Computed values

## diamond cubic Si (space group Fd-3m), Ge on Si's site next to interstitial Cr, charge +1, spin 5/2, about C2v symmetry, nucleus: Ge with 4 Si at 2.39 to 2.47 Å and 1 Cr at 2.78 Å, part of the defect, 2.78 Å from the atom with the most spin
PBEsol on HSE06 geometries results
∫(ρ↑ − ρ↓) dV over the atom's Voronoi cell: 0.063 electrons